First-principles data

Q: What does DFT-r2SCAN give for Ba3Zn2O5 [Immm]?
A: The mass per unit volume is 6.138 g/cm3, the mean nearest-neighbor separation is 2.226 Å, the lattice parameter a is 3.732 Å, the unit cell dimension b is 4.226 Å, the unit cell dimension c is 21.36 Å and the ⟨dNN⟩ (Zn site, 4-fold coordination) is 2.053 Å.